{"compound": "orthorhombic CsNbO3", "space_group": "No. 38", "method": "GW (G₀W₀@PBEsol)", "computed smallest direct gap [eV]": 6.384}
{"compound": "trigonal HfSSe", "space_group": "No. 156", "system": "+0.5% (0001) biaxial strain", "method": "GW (G₀W₀@PBE)", "computed smallest direct gap [eV]": 2.445}